Simulation summary

The band of the O-H stretch of weakly hydrogen-bonded OH bonded to Si (the higher in wavenumber of 2 such; 2 modes per cell) at the reacting site before the step O-H* + SiMe3(NC4H8) → O-SiMe2(NC4H8)* + CH4 on α-cristobalite SiO2(101) surface with 4.9 single silanol groups per nm² (1.6 nm² supercell) was studied in DFT (PBEsol) (remark: not checked against measurements; rough, from few k-points), where its integrated IR absorption intensity per cell, summed over both in-plane polarisations equals 790 km/mol. Within DFT (PBEsol), the band of the Si-N stretch of NH2 bonded to Si (mixed with the motion of the slab's own bonds; the higher in wavenumber of 2 such; 2 modes per cell) at the reacting site before the step N-H* + N-Hf(NH2)3* → (N)2Hf(NH2)2* + NH3 (earlier: HfCl4 binds at N-H and loses Cl as HCl, then NH3 replaces the grafted group's Cl with NH2, releasing HCl (three times)) on β-Si3N4(0001) with 6.0 NH2 and 6.0 NH per nm² (1.5 nm² cell) (remark: not checked against measurements; less sure, as it couples to atoms that were held; rough, from few k-points) is found to have an integrated IR absorption intensity per cell, summed over both in-plane polarisations of 260 km/mol. Within rev-vdW-DF2, the band of the rock of CH3 bonded to C (the 2nd highest in wavenumber of 4 such; one mode per cell) at the reacting site before the step O-AlMe(OiPr)* + H2O → O-Al(OH)(OiPr)* + CH4 (earlier: AlMe2(OiPr) monomer binds at O-H and loses Me as CH4) on amorphous InGaZnO4 with 6.9 OH/nm² (1.2 nm² supercell) (remark: not checked against measurements; one small patch, and a learned potential made the glass) is found to have a surface-normal component of the infrared intensity per cell of 16 km/mol. Within DFT (PBEsol), the band of the wag of CH2 bonded to two C (one mode per cell) at the reacting site after the step Si-H* + Si(nPr)(OMe)3 → Si-Si(nPr)(OMe)2* + MeOH on hydrogen-terminated silicon (100)-(2×1) with one hydrogen atom at each end of every dimer (1.2 nm² supercell) (remark: not checked against measurements; the product may have lower forms) is found to have a surface-normal component of the infrared intensity per cell of 1.7 km/mol. Within r2SCAN+rVV10, the band of the bend of OH bonded to Hf and Mo (the higher in wavenumber of 2 such; one mode per cell) at the reacting site after the step O-MoF5* + H2O → O-MoF4(OH)* + HF (earlier: MoF6 binds at O-H and loses F as HF) on hydroxylated monoclinic HfO2(-111), with 2.3 terminal OH and 2.3 bridging OH per nm² (1.3 nm² cell) (remark: not checked against measurements; other bonds also changed, which the equation doesn't show; the product may have lower forms) is found to have a surface-normal component of the infrared intensity per cell of 29 km/mol. Within rev-vdW-DF2, the band of the in-plane vibration of H bonded to three Ru (the higher in wavenumber of 2 such; one mode per cell) at the reacting site after the step OMe* → H2C=O* + H* (earlier: OMe is adsorbed alone) on uncovered (0001) face of ruthenium (1.0 nm² supercell) (remark: not checked against measurements; the product may have lower forms) is found to have a surface-normal component of the infrared intensity per cell of 0.2 km/mol. Within r2SCAN+rVV10, the band of the antisymmetric C-H stretch of CH3 bonded to Si (2 modes per cell) at the reacting site before the step Cl* + SiMe3* → SiMe3Cl (earlier: SiMe3Cl dissociates at its bond to Cl) on uncovered (110) face of molybdenum (1.1 nm² supercell) (remark: not checked against measurements) is found to have a surface-normal component of the infrared intensity per cell of 3.5 km/mol. The band of the antisymmetric deformation of CH3 bonded to N (the higher in wavenumber of 2 such; 2 modes per cell) at the reacting site after the step SiMe3(NMe2) → SiMe3* + NMe2* on bare Ag(111) (1.2 nm² cell) was studied in DFT (PBEsol) (remark: not checked against measurements; the product may have lower forms), where its surface-normal component of the infrared intensity per cell equals 3.2 km/mol. The band of the S-H stretch of hydrogen-bonded SH2 bonded to Zn (the higher in wavenumber of 2 such; one mode per cell) at the reacting site after the step S-H* + SiMe3(NMe2) → S-SiMe3* + HNMe2 on (110) face of zinc-blende ZnS covered with one H2S per outermost zinc atom, with one in three molecules dissociated into SH and H (1.2 nm² supercell) was studied in r2SCAN+rVV10 (remark: not checked against measurements; the product may have lower forms), where its surface-normal component of the infrared intensity per cell equals 0.1 km/mol. The band of the Si-H stretch of SiH bonded to three Ir (one mode per cell) at the reacting site after the step SiH3* → SiH2* + H* (earlier: SiH4 dissociates at its bond to H) on bare Ir(111) (1.0 nm² cell) was studied in r2SCAN+rVV10 (remark: not checked against measurements; one H had left the Si atom beforehand, which the equation doesn't show; the product may have lower forms), where its surface-normal component of the infrared intensity per cell equals 29 km/mol. Within DFT (PBEsol), the band of the Ge-Si stretch of SiH2 bonded to Ge and Si (one mode per cell) at the reacting site after the step Si2H6(g) → Si2H5* + H* (at neighbouring atoms of two dimers in one row (bare Ge and bare Ge)) on clean, 2×1-reconstructed (001) face of germanium (2.6 nm² supercell) (remark: not checked against measurements; the product may have lower forms) is found to have a surface-normal component of the infrared intensity per cell of 0.2 km/mol. The band of the bend of CH bonded to two C and two W (mixed with the bend of CH bonded to two C and W; the 5th highest in wavenumber of 5 such; one mode per cell) at the reacting site after the step RuCp2 → Ru(C5H5)* + C5H5* on uncovered (110) face of tungsten (1.1 nm² supercell) was studied in DFT (PBEsol) (remark: not checked against measurements; the product may have lower forms), where its surface-normal component of the infrared intensity per cell equals 0.0 km/mol. The band of the antisymmetric C-H stretch of CH3 bonded to N (the lower in wavenumber of 2 such; one mode per cell) at the reacting site after the step SiMe3(NMe2) → SiMe3* + NMe2* on clean (0001) facet of hexagonal La2O3 (1.2 nm² supercell) was studied in DFT (PBEsol) (remark: not checked against measurements; the product may have lower forms; rough, from few k-points), where its integrated IR absorption intensity per cell, summed over both in-plane polarisations equals 73 km/mol. The band of the Si-O stretch of OH bonded to Si (the lower in wavenumber of 2 such; 11 modes per cell) on 4H-SiC(0001) passivated with one OH group per surface silicon (1.0 nm² supercell) was studied in r2SCAN+rVV10 (remark: not checked against measurements; an idealized termination), where its surface-normal component of the infrared intensity per cell equals 0.0 km/mol. Within DFT (PBEsol), the band of the O-H stretch of hydrogen-bonded OH bonded to Al and Hf (one mode per cell) at the reacting site after the step O-H* + Hf(NMe2)4 → O-Hf(NMe2)3* + HNMe2 on AlN(10-10), with one OH on each top Al and one H on each top N (0.9 nm² cell) (remark: not checked against measurements; the product may have lower forms; rough, from few k-points) is found to have an integrated IR absorption intensity per cell, summed over both in-plane polarisations of 780 km/mol.